Computed values

Task: estimate the r²SCAN result for Eu4NiPtCu2Al8 (Cm).
Answer: density of states within about 0.4 eV of the Fermi energy 1.755 states/eV per atom, spin polarization near EF 75.34 %, largest atomic spin magnetic moment 6.857 μB and E_mix (ref. Eu2PtCuAl4 and Eu2NiCuAl4, both Amm2) 0.894 meV/atom